First-principles data

Within r2SCAN+rVV10, the reaction Mo(cht)(CO)2* + H2 → Mo(cht)(CO)2(H2) (which leaves the surface) on amorphous HfO2 with 6.7 OH per nm², carrying the product of Mo(cht)(CO)3 → Mo(cht)(CO)2* + CO (1.19 nm² cell) (remark: not checked against measurements; one patch of a glass that a learned potential made; the precursor's own reaction is doubtful; the reference surface relaxed to a lower form; the surface rearranged as it relaxed) is found to have a reaction energy from the separated reactants to the adsorbed products of 0.22 eV, an overall reaction energy, separated reactants to separated products of 1.26 eV and a by-product desorption energy of 1.04 eV.